Calculated properties

Al1 O6 Sc2 V1 [R3, #146] by r²SCAN+U -> m_e* 12.00 m0
Bi6 Se10 Sn1 [R-3m, #166] by r²SCAN+rVV10 -> mean Bader atomic volume of bismuth 24.3 Å^3, mean Bader atomic volume of tin 23.0 Å^3, mean Bader atomic volume of selenium 32.0 Å^3
Cu3Mo4O12 [R-3] by hybrid DFT (HSE06) -> size of the largest magnetic moment inside any molybdenum atomic sphere 0.96 μB, size of the largest magnetic moment inside any copper atomic sphere 0.61 μB
Ce3 Pa1 S8 Tl3 [R-3m, #166] by r²SCAN+rVV10 -> conduction-band density-of-states effective mass 9.9 m0, effective density of states in the conduction band at room temperature 7.8e+20 per cm³, E(next same-spin CB) − E(lowest CB) 0.01 eV, valence-band density-of-states effective mass 11 m0, valence band effective density of states N_v at room temperature 8.7e+20 per cm³, valence-band separation E_v1 − E_v2 within the VBM spin channel 0.22 eV
Ir1 Pd5 Ti6 [Immm, #71] by DFT (r2SCAN) -> DOS at E_F 0.75 per eV per atom
Na1 S4 Y1 Zr1 [P2/m, #10] by hybrid DFT (HSE06) -> calculated minimum direct energy gap 2.00 eV, calculated band gap with SOC 1.98 eV
Sc4NbCo5 [P4/mmm] by DFT (r2SCAN) -> maximum ρλ over the transport axes 86.2 ×10⁻¹⁶ Ω m²
Ag5 Au2 Zn5 [C2/m, #12] by DFT (r2SCAN) -> d_NN(Zn–Zn) 2.60 Å, shortest Au–Zn bond length 2.61 Å, shortest Ag–Zn bond length 2.68 Å
F1 Ge1 Sr1 [R-3m, #166] by r²SCAN shifted to the HSE06 gap -> refractive index in the long-wavelength limit 2.95, electronic part of the relative permittivity (ε_el) 8.67, n(589 nm) 3.49, Δn (long-wavelength limit) 0.467, Δn at 589 nm 0.827, direct absorption onset at α = 1 μm⁻¹ 1.64 eV
Pd8In2Bi [P4/mmm] by DFT (r2SCAN) -> volume per atom 17.2 Å³ per atom
Ca1 Cu6 Ge2 [P4/mmm, #123] by DFT (r2SCAN) -> 3d-projected local density of states at the Fermi level per eV per calcium atom 0.25, 3d-projected local density of states at the Fermi level per eV per copper atom 0.11, 4s-projected local density of states at the Fermi level per eV per germanium atom 0.048, 4p-projected local density of states at the Fermi level per eV per germanium atom 0.35
Br6 Mg1 Rb1 Ti1 [C2/c, #15] by r²SCAN+U+rVV10 shifted to the HSE06 gap -> refractive index in the long-wavelength limit 1.79, electronic part of the relative permittivity (ε_el) 3.19, n(589 nm) 1.84, Δn (long-wavelength limit) 0.026, Δn at 589 nm 0.033, direct absorption onset at α = 1 μm⁻¹ 3.80 eV
Al1 Mo4 Nb5 [P4/mmm, #123] by DFT (r2SCAN) -> reflectance at a wavelength of 450 nm 57 %, reflectance at a wavelength of 550 nm 61 %, reflectance at a wavelength of 633 nm 63 %, reflectance at a wavelength of 650 nm 63 %
Ru5 Sb1 Sc6 [Immm, #71], 121Sb Mössbauer parameters by DFT (r2SCAN) -> isomeric shift of Sb referred to InSb 1.57 mm/s, Sb quadrupole coupling constant 0.95 mm/s, EFG V_zz (Sb) -2.17 ×10²¹ V/m², (V_xx − V_yy)/V_zz at the Sb site 0.67
Ir3PdGe4 [Pm] by DFT (r2SCAN) -> ε′(633 nm) 9.5, imaginary part of the dielectric function at 633 nm 16
Be1 I3 Rb1 [C2/m, #12] by r²SCAN+rVV10 shifted to the HSE06 gap -> index of refraction at 589 nm for light polarized 36° from the c-axis 1.93, n(589 nm) at 39° from the a axis 1.97, n_b(589 nm) 1.97
Ba1 N3 Zr2 [Immm, #71] by DFT (r2SCAN) -> interband ε_2 at 3 eV 4.3, interband ε_2 at 5 eV 7.1
C2 Ga1 Hf4 [Cmcm, #63] by DFT (r2SCAN) -> L* (CIELAB colour) 71, a* value 1, CIELAB b* 0.00, colour coordinate C* (CIELAB) 1
Y3Mg3Pd2Cu [P-62m] by DFT (r2SCAN) -> wavelength of the reflectance dip 410 nm, dip reflectance 47 %
Ir1 Nb1 Rh1 Ru1 [Pmmm, #47] by DFT (r2SCAN) -> density of states at the Fermi level with spin-orbit coupling 0.69 per eV per atom, cohesive energy with SOC 6.52 eV per atom
Ni10 P3 Sn5 [P-1, #2] by DFT (r2SCAN) -> shortest Ni–P bond length 2.18 Å, shortest Ni–Sn bond length 2.52 Å
Au1 Ba6 P3 [P21/m, #11] by r²SCAN+rVV10 -> mean Bader charge on barium atoms 1.22 e, mean Bader charge on gold atoms -1.56 e, mean Bader charge on phosphorus atoms -1.92 e
Ba2CaPd3Sb4 [P-4m2] by r²SCAN+rVV10 -> Ba 5p electron count per atom (filled states) 6.0, occupied Ba 5p band centre relative to E_F -13.48 eV, Pd 4d electron count per atom (filled states) 9.4, occupied Pd 4d band centre relative to E_F -2.91 eV, Sb 5s electron count per atom (filled states) 1.7, occupied Sb 5s band centre relative to E_F -9.20 eV
Ag6InBi [Pmm2] by DFT (r2SCAN) -> E_f 0.02 eV per atom
Ge1 Sn1 Sr2 Te5 [Cmc21, #36], 119Sn Mössbauer parameters by r²SCAN+rVV10 -> Sn Mössbauer isomer shift with respect to CaSnO3 or SnO2 3.28 mm/s, quadrupole splitting (QS) at the Sn site 0.44 mm/s, EFG V_zz (Sn) -5.21 ×10²¹ V/m², (V_xx − V_yy)/V_zz at the Sn site 0.22
Cu1 F5 Pd1 Rb1 [Pnma, #62] by r²SCAN+U -> mean Bader atomic volume of rubidium 24.8 Å^3, mean Bader atomic volume of copper 8.8 Å^3, mean Bader atomic volume of palladium 17.4 Å^3, mean Bader atomic volume of fluorine 13.8 Å^3
Au4 In1 Mg5 [P4/mmm, #123] by DFT (r2SCAN) -> ε′(633 nm) -29, imaginary part of the dielectric function at 633 nm 10
Ag1 Br6 K1 V1 [C2, #5] by r²SCAN+U+rVV10 -> shortest V–Br bond length 2.45 Å, shortest Ag–Br bond length 2.61 Å, shortest K–Br bond length 3.20 Å
Cu1 Ge2 La1 Zn1 [I-4m2, #119] by DFT (r2SCAN) -> La 5d electron count per atom (filled states) 2.3, occupied La 5d band centre relative to E_F -3.20 eV, La 4f electron count per atom (filled states) 0.2, occupied La 4f band centre relative to E_F -1.93 eV, Cu 3d electron count per atom (filled states) 9.7, occupied Cu 3d band centre relative to E_F -3.68 eV
As1 Ba2 Sb2 [Immm, #71] by r²SCAN+rVV10 -> L* (CIELAB colour) 77, a* value 1, CIELAB b* 4, colour coordinate C* (CIELAB) 4
Hg2 N1 O4 [P21/c, #14] by hybrid DFT (HSE06) -> calculated band gap 2.56 eV
Cs1 I6 Pb1 Pu1 [P312, #149] by r²SCAN+rVV10 -> magnitude of m_s(Pu) with SOC 4.76 μB, total spin magnetic moment with spin-orbit coupling 4.87 μB per formula unit